compound; case; functional; remark; energy of the molecular precursor state relative to the gas-phase molecule plus the empty glass [eV]
porous organosilicate glass (SiCOH) with two methyl groups to three Si (modelled as Si27C18O45H54); reaction Si-O + H2O → Si-OH + H-O of one molecule with one Si-O bond, at one 1.63 Å bond picked for a low product, with the attacked Si bonded to 3 O and 1 C, and the leaving O to 2 Si at an angle of 160° to the bond; r²SCAN on r²SCAN+rVV10 geometries; "not checked against measurements; the glass is a bond-switching model"; -0.16
glassy SiO_x at x = 1.5 (Si₄₄O₆₆ structural model); reaction Si-O + H2O → Si-OH + H-O of one molecule with one Si-O bond, single site chosen for a low-energy product: bond length 1.63 Å, Si under attack with 4 O neighbors, departing O with 2 Si neighbors and a bond angle of 153°; r²SCAN on r²SCAN+rVV10 geometries; "not checked against measurements; the glass is a bond-switching model"; -0.45
hydrogenated amorphous silicon carbonitride (SiCN:H) with 39% H (modelled as Si36N22C28H54); reaction Si-C + H2 → Si-H + H-C of one molecule with one Si-C bond, at one 1.85 Å bond picked as typical, with the attacked Si bonded to 1 H, 1 N and 2 C, and the leaving C to 1 H and 3 Si at angles of 106°, 110° and 116° to the bond; rev-vdW-DF2 on r²SCAN+rVV10 geometries; "not checked against measurements; the glass is a bond-switching model"; -0.11
hydrogenated amorphous silicon-carbon alloy (a-SiC:H) with 42 at.% H (model composition Si₄₀C₄₄H₆₀); reaction Si-H + NH3 → Si-NH2 + H2 of one molecule with one Si-H bond, one typical 1.49 Å Si–H bond, bonded neighbours: 2 H and 2 C for the target Si, 1 Si for the outgoing H; r²SCAN on r²SCAN+rVV10 geometries; "not checked against measurements; the glass is a bond-switching model"; 0.18
glassy SiO₂; reaction Si-O + H2O → Si-OH + H-O of one molecule with one Si-O bond, single reaction site picked for a low TS: breaking bond 1.63 Å, first shell of attacked Si 4 O, first shell of leaving O 2 Si, angle at leaving atom 117°; r²SCAN+rVV10; "not checked against measurements; a learned potential made the glass"; -0.44
amorphous SiOCN with 11% H (modelled as Si40O40N18C10H14); reaction Si-O + NH3 → Si-NH2 + H-O of one molecule with one Si-O bond, at one 1.68 Å bond picked for a low transition state, with the attacked Si bonded to 2 O, 1 N and 1 C, and the leaving O to 2 Si at an angle of 153° to the bond; PBE0-D3(BJ) on r²SCAN+rVV10 geometries; "not checked against measurements; the glass is a bond-switching model; other bonds change too"; -0.42
F-doped silicon oxide (SiOF) with 7 at.% F (amorphous Si₃₆F₈O₆₈ model); reaction Si-O + NH3 → Si-NH2 + H-O of one molecule with one Si-O bond, attack at Si 4-fold coordinated by O, leaving O 2-fold coordinated by Si with a 123° bond angle, one 1.63 Å bond chosen for low TS and product energies; r²SCAN+rVV10; "not checked against measurements; the glass is a bond-switching model; other bonds change too"; -0.47
Si₃₀C₁₀O₅₅H₃₀ model of organosilicate glass (SiCOH) with a methyl-to-silicon ratio of 1:3; reaction Si-O + H2O → Si-OH + H-O of one molecule with one Si-O bond, local geometry of one 1.63 Å bond selected for low product-state energy: target Si linked to 3 O and 1 C, outgoing O to 2 Si with a bridging angle of 151°; PBE0-D3(BJ) on r²SCAN+rVV10 geometries; "not checked against measurements; the glass is a bond-switching model"; 0.10
PSG with a cation fraction P/(P + Si) of 1/9 (model Si₃₂P₄O₇₄); reaction Si-O + HCl → Si-Cl + H-O of one molecule with one Si-O bond, attack at the Si of one SiO4 unit, 1.62 Å bond taken as typical, leaving O shared by 2 Si with a bridging angle of 141°; r²SCAN+rVV10; "not checked against measurements; the glass is a bond-switching model"; 0.09
amorphous SiN:H network in which H makes up 20% of the atoms (Si₄₄N₆₂H₂₆ cell); reaction Si-H + H2S → Si-SH + H2 of one molecule with one Si-H bond, cleavage of one 1.48 Å bond chosen for a low-lying product, between an attacked Si bonded to 1 H and 3 N and a leaving H bonded to 1 Si; r²SCAN on r²SCAN+rVV10 geometries; "not checked against measurements; the glass is a bond-switching model"; -0.35
hydrogenated amorphous silicon (a-Si:H) containing 10% hydrogen (H₁₂Si₁₀₈ supercell); reaction Si-Si + NH3 → Si-NH2 + H-Si of one molecule with one Si-Si bond, at one 2.48 Å bond picked for a low transition state, with the attacked Si bonded to 1 H and 3 Si, and the leaving Si to 4 Si at angles of 101°, 118° and 126° to the bond; PBE0-D3(BJ) on r²SCAN+rVV10 geometries; "not checked against measurements; a learned potential made the glass; other bonds change too; some cells of the glass have a lower form"; -1.35
amorphous Si₂₈B₂₄N₅₄C₈H₁₀ cell representing SiBCN with 8 at.% H; reaction B-C + NH3 → B-NH2 + H-C of one molecule with one B-C bond, at one 1.64 Å bond picked for a low transition state and for a low product, with the attacked B bonded to 1 N and 2 C, and the leaving C to 2 B and 2 Si at angles of 91°, 117° and 121° to the bond; rev-vdW-DF2 on r²SCAN+rVV10 geometries; "not checked against measurements; the glass is a bond-switching model; this glass's gap and easiest reactions may be those of defects"; -1.21
glassy Na₂Si₂O₅; reaction Na-O + H2O → Na-OH + H-O of one molecule with one Na-O bond, at one 2.48 Å bond chosen for a low-lying TS, where the attacked Na has 4 O neighbors and the leaving O has 1 Si and 3 Na, at 96°, 120° and 121° to the bond; r²SCAN on r²SCAN+rVV10 geometries; "not checked against measurements; a learned potential made the glass; other bonds change too; the search is unsure in glasses with a metal; includes a lasting rearrangement of the glass"; -1.07
glassy Hf₂Si₂O₅N₂; reaction Hf-N + NH3 → Hf-NH2 + H-N of one molecule with one Hf-N bond, scissile bond 2.06 Å, one site picked for a low-lying TS, Hf reaction center bound to 3 O and 2 N, departing N bound to 4 Hf at 94°, 103° and 136° from the scissile bond; r²SCAN on r²SCAN+rVV10 geometries; "not checked against measurements; a learned potential made the glass; the search is unsure in glasses with a metal"; -1.14
BPSG oxide with atomic ratios B/Si = 3/14 and P/Si = 2/14 (simulation cell Si₂₈B₆P₄O₇₅); reaction Si-O + H2 → Si-H + H-O of one molecule with one Si-O bond, single reaction site picked for a low TS: breaking bond 1.61 Å, first shell of attacked Si 4 O, first shell of leaving O 2 Si, angle at leaving atom 149°; rev-vdW-DF2 on r²SCAN+rVV10 geometries; "not checked against measurements; the glass is a bond-switching model"; 0.18
amorphous ZrO2; reaction Zr-O + NH3 → Zr-NH2 + H-O of one molecule with one Zr-O bond, at one 2.18 Å bond picked for a low product, with the attacked Zr bonded to 6 O, and the leaving O to 4 Zr at angles of 100°, 103° and 106° to the bond; PBE0-D3(BJ) on r²SCAN+rVV10 geometries; "not checked against measurements; a learned potential made the glass; other bonds change too; the search is unsure in glasses with a metal"; -0.08
glassy HfO₂; reaction Hf-O + NH3 → Hf-NH2 + H-O of one molecule with one Hf-O bond, a single typical 2.25 Å bond between the attacked Hf (bound to 6 O) and the leaving O (bound to 3 Hf, angles to the bond 106° and 140°); r²SCAN+rVV10; "not checked against measurements; a learned potential made the glass; other bonds change too; the search is unsure in glasses with a metal"; 0.64
amorphous Al2O3; reaction Al-O + H2O → Al-OH + H-O of one molecule with one Al-O bond, at one 1.95 Å bond picked as typical, with the attacked Al bonded to 5 O, and the leaving O to 3 Al at angles of 98° and 121° to the bond; r²SCAN on r²SCAN+rVV10 geometries; "not checked against measurements; a learned potential made the glass; other bonds change too; the search is unsure in glasses with a metal; includes a lasting rearrangement of the glass"; 0.06
glassy Si₂N₂O; reaction Si-N + NH3 → Si-NH2 + H-N of one molecule with one Si-N bond, a single typical 1.75 Å bond between the attacked Si (bound to 4 N) and the leaving N (bound to 3 Si, angles to the bond 90° and 151°); r²SCAN on r²SCAN+rVV10 geometries; "not checked against measurements; a learned potential made the glass; other bonds change too"; 0.83